{"compound": "In3NAs2", "space_group": "P3m1", "system": "S substituting for N, 1 in 4", "method": "revTPSS", "N(E) within ~0.4 eV of E_F [states/eV per atom]": 0.112}
{"compound": "NbTaC", "space_group": "#156", "system": "neutral tantalum-site vacancy, 27 atoms per supercell", "method": "GGA-PBE", "N(E) within ~0.4 eV of E_F [states/eV per atom]": 0.461}
{"compound": "nickel monosilicide (NiSi)", "space_group": "#59", "system": "neutral nickel-site vacancy, 32 atoms per supercell", "method": "GGA-PBEsol", "N(E) within ~0.4 eV of E_F [states/eV per atom]": 0.304}
{"compound": "Cr3Si-type RhNb3", "system": "neutral rhodium-site vacancy, 32 atoms per supercell", "method": "GGA-PBEsol", "N(E) within ~0.4 eV of E_F [states/eV per atom]": 0.992}
{"compound": "Ni2PtCo3Fe2", "space_group": "#42", "method": "GGA-PBEsol", "N(E) within ~0.4 eV of E_F [states/eV per atom]": 1.047, "DOS spin polarization near E_F [%]": -44.95, "largest atomic spin magnetic moment [μB]": 2.603, "energy relative to the composition-weighted average of FePt2Ni and FeCo2Ni in their Pmm2 forms [meV atom⁻¹]": -8.274}
{"compound": "FeCoPtNi", "space_group": "Pm", "method": "GGA-PBEsol", "N(E) within ~0.4 eV of E_F [states/eV per atom]": 1.087, "DOS spin polarization near E_F [%]": -41.11, "largest atomic spin magnetic moment [μB]": 2.753}
{"compound": "Ir2Zn11", "space_group": "I-43m", "method": "GGA-PBEsol", "remark": "doubtful", "N(E) within ~0.4 eV of E_F [states/eV per atom]": 0.322}
{"compound": "Ta2W2CN3", "space_group": "P3m1", "system": "Se substituting for N (next to 6 W), 1 in 12", "method": "GGA-PBE", "N(E) within ~0.4 eV of E_F [states/eV per atom]": 0.278}
{"compound": "Ni4Pd3", "space_group": "#166", "method": "GGA-PBE", "N(E) within ~0.4 eV of E_F [states/eV per atom]": 1.530, "DOS spin polarization near E_F [%]": -52.99, "largest atomic spin magnetic moment [μB]": 0.795}
{"compound": "pyrite-type palladium diarsenide", "method": "GGA-PBEsol", "N(E) within ~0.4 eV of E_F [states/eV per atom]": 0.230}
{"compound": "ordered Zr0.5Ti0.5Si2", "space_group": "#13", "system": "neutral zirconium-on-titanium antisite, 36 atoms per supercell", "method": "GGA-PBEsol", "N(E) within ~0.4 eV of E_F [states/eV per atom]": 0.358}
{"compound": "CsCl-type ruthenium aluminide", "method": "WC", "N(E) within ~0.4 eV of E_F [states/eV per atom]": 0.728}
{"compound": "ordered Ta0.5Nb0.5C", "space_group": "#166", "method": "PW91", "N(E) within ~0.4 eV of E_F [states/eV per atom]": 0.333}
{"compound": "ordered TiSi0.75Ge0.25", "space_group": "#69", "method": "GGA-PBEsol", "N(E) within ~0.4 eV of E_F [states/eV per atom]": 0.614}
{"compound": "Al2RhRu", "space_group": "#6", "system": "neutral rhodium-site vacancy (site 1 of 3), 24 atoms per supercell", "method": "GGA-PBEsol", "remark": "doubtful", "N(E) within ~0.4 eV of E_F [states/eV per atom]": 0.368}
{"compound": "ordered Ge0.625Sn0.375", "space_group": "#6", "method": "GGA-PBEsol", "N(E) within ~0.4 eV of E_F [states/eV per atom]": 0.102}